Simulation summary

the reaction CH3CH(CH3)NC(CH3)NC(CH3)CH3* → CH3CH(CH3)NC(CH3)NC(CH2)CH3* + H* on Al/Ni-terminated NiAl(110)
functional: rev-vdW-DF2
remark: not checked against measurements
reaction energy relative to isolated adsorbed species, without coadsorbate interactions: -0.15 eV

amorphous In-Ga oxide (In:Ga = 3:1), O atom (neighbours Ga at 1.90 Å (which has 4 O), In at 2.24 Å (5 O), In at 2.24 Å (6 O), In at 2.30 Å (6 O)), defect-free, quenched sample 2, 1 eV broadening, energy scale calibrated to ZnO's measured peak
functional: r2SCAN with half a core hole
remark: such values missed their lab check; a learned potential made the glass
onset energy of the oxygen K-edge NEXAFS spectrum at the 0.25 Mb level: 532.07 eV
intensity-weighted mean energy of the O K-edge absorption (528–548 eV): 538.39 eV
O K-edge XAS peak position (1st of 2 peaks): 534.5 eV
photon energy of O K-edge absorption peak 2 of 2: 538.9 eV